{"compound": "cubic In₃GaO₆", "space_group": "Ia-3", "system": "Brᵢ", "method": "the study of a defect (r2SCAN, against HSE06's band edges)", "defect's formation energy in mid-gap, under the growth that favours it [eV]": 5.15, "interstitial's formation energy in mid-gap, from its element [eV]": 4.07}
{"compound": "tetragonal Pd₁₂InBi₃(113)", "space_group": "P4/mmm", "method": "r²SCAN", "surface energy [J/m2]": 1.06}
{"compound": "tetragonal BaAu₃Si(112)", "space_group": "I4mm", "method": "RPBE", "remark": "on the Si side of (112), O next to Ba, H to Si", "energy of H2O's fragments side by side in RPBE [eV]": -0.44}
{"compound": "tetragonal MgCdZn₂O₄", "space_group": "I-42m", "system": "V_Zn[0], Zn-rich", "method": "r2SCAN+rVV10", "formation energy [eV]": 6.60}
{"compound": "monoclinic Ca₂Pd₂Sn", "space_group": "C2/c", "method": "r2SCAN+rVV10", "magnetic moment [μB/atom]": 0.00}
{"compound": "β-MgPd₃(111)", "system": "sites: 1", "method": "RPA, on RPBE's structures", "adsorption energy of O in the RPA [eV]": 0.64}
{"compound": "monoclinic Sr₃Cu₂In₃", "space_group": "C2/m", "method": "r²SCAN", "volume [Å³/atom]": 28.1}
{"compound": "Ni6AlSi", "space_group": "P4/mmm", "method": "r²SCAN", "formation energy [eV/atom]": -0.43}
{"compound": "ZnHfN2", "space_group": "P3m1", "system": "(11-20) surface", "method": "HSE06, as a correction to r2SCAN+rVV10", "remark": "a learned potential puts a cut that couldn't be used 0.16 J/m² lower", "ionisation energy by HSE06 [eV]": 4.66, "electron affinity by HSE06 at the most stable face [eV]": 1.29}
{"compound": "monoclinic Sr₅Pt₂Zn₅", "space_group": "C2/m", "method": "r²SCAN", "magnetic moment [μB/atom]": 0.00}
{"compound": "tetragonal CaCo₂O₄", "space_group": "I4₁/a", "method": "r2SCAN+U", "density [g/cm³]": 4.76, "energy above competing phases [meV/atom]": 103}
{"compound": "hexagonal Tb₃Au₂In₃", "space_group": "P-62m", "method": "r²SCAN", "formation energy [eV/atom]": -0.81}
{"compound": "tetragonal AcIr₂Zn₄", "space_group": "P4₂/mnm", "method": "r²SCAN", "density [g/cm³]": 11.68, "energy above competing phases [meV/atom]": 20, "cohesive energy [eV/atom]": 3.84, "states at Fermi level [per eV per atom]": 0.33}
{"compound": "monoclinic Ti₅NbC₃", "space_group": "C2/m", "method": "r²SCAN", "density [g/cm³]": 5.09, "energy above competing phases [meV/atom]": 57, "cohesive energy [eV/atom]": 6.55, "states at Fermi level [per eV per atom]": 0.73}
{"compound": "CaZr(BO3)2", "space_group": "R-3", "method": "r²SCAN", "volume [Å³/atom]": 11.3}
{"compound": "Ti18Si36N", "space_group": "Amm2", "system": "no spin", "method": "r²SCAN", "density [g/cm³]": 4.04, "cohesive energy [eV/atom]": 5.17, "states at Fermi level [per eV per atom]": 0.286}